Computed values

Task: estimate the r2SCAN result for cubic BiF$_6$Fr$_2$K (No. 225).
Answer: density-of-states mass of conduction electrons 3.9 mₑ, effective DOS N$_c$ (T = 300 K) 2e+20 cm⁻³, ΔE to next CB 0.25 eV, hole eff. mass 4.3 mₑ, hole density-of-states effective mass 8.6 mₑ and N$_V$ (300 K) 6.4e+20 cm⁻³

Q: What does r2SCAN give for trigonal CEu$_2$F$_2$N$_2$ (No. 164)?
A: The density-of-states mass of conduction electrons is 0.63 mₑ, the effective DOS N$_c$ (T = 300 K) is 1.3e+19 cm⁻³, the energy distance to the next-lowest conduction band with the same spin orientation is 1.36 eV, the energy of the opposite-spin conduction band minimum above the CBM is 0.15 eV, the hole density-of-states effective mass is 39 mₑ and the N$_V$ (300 K) is 6.2e+21 cm⁻³.

Q: What does r2SCAN give for Rb2NpPuO6 (Fm-3m)?
A: The density-of-states mass of conduction electrons is 4.5 mₑ, the effective DOS N$_c$ (T = 300 K) is 2.4e+20 cm⁻³, the energy distance to the next-lowest conduction band with the same spin orientation is 0.04 eV, the hole eff. mass is 21 mₑ, the hole density-of-states effective mass is 12 mₑ and the N$_V$ (300 K) is 1e+21 cm⁻³.

Q: What does r2SCAN give for orthorhombic H$_4$LiNaZn (No. 63)?
A: The density-of-states mass of conduction electrons is 0.91 mₑ, the effective DOS N$_c$ (T = 300 K) is 2.2e+19 cm⁻³, the ΔE to next CB is 0.19 eV, the hole eff. mass is 1.4 mₑ, the hole density-of-states effective mass is 1.8 mₑ and the N$_V$ (300 K) is 6.1e+19 cm⁻³.

Q: What does r2SCAN+rVV10 give for K4OBrCl (Cmcm)?
A: The density-of-states mass of conduction electrons is 0.45 mₑ, the effective DOS N$_c$ (T = 300 K) is 7.6e+18 cm⁻³, the ΔE to next CB is 1.77 eV, the hole eff. mass is 1.8 mₑ, the hole density-of-states effective mass is 6.4 mₑ and the N$_V$ (300 K) is 4e+20 cm⁻³.

Task: estimate the r2SCAN result for monoclinic O$_6$Pd$_2$Rb$_2$Zn (No. 12).
Answer: density-of-states mass of conduction electrons 3.4 mₑ, effective DOS N$_c$ (T = 300 K) 1.6e+20 cm⁻³, ΔE to next CB 0.32 eV, hole eff. mass 4.6 mₑ, hole density-of-states effective mass 13 mₑ and N$_V$ (300 K) 1.2e+21 cm⁻³

Q: What does r2SCAN+U give for rhombohedral CrIn$_2$O$_6$Sc (No. 146)?
A: The density-of-states mass of conduction electrons is 0.40 mₑ, the effective DOS N$_c$ (T = 300 K) is 6.4e+18 cm⁻³, the energy distance to the next-lowest conduction band with the same spin orientation is 0.97 eV, the hole eff. mass is 4.3 mₑ, the hole density-of-states effective mass is 5.8 mₑ and the N$_V$ (300 K) is 3.5e+20 cm⁻³.

Q: What does r2SCAN+rVV10 give for K2AcUS4 (P2/m)?
A: The density-of-states mass of conduction electrons is 0.38 mₑ, the effective DOS N$_c$ (T = 300 K) is 5.8e+18 cm⁻³, the energy distance to the next-lowest conduction band with the same spin orientation is 0.09 eV, the energy of the opposite-spin conduction band minimum above the CBM is 0.27 eV, the hole eff. mass is 1.8 mₑ and the hole density-of-states effective mass is 3.3 mₑ.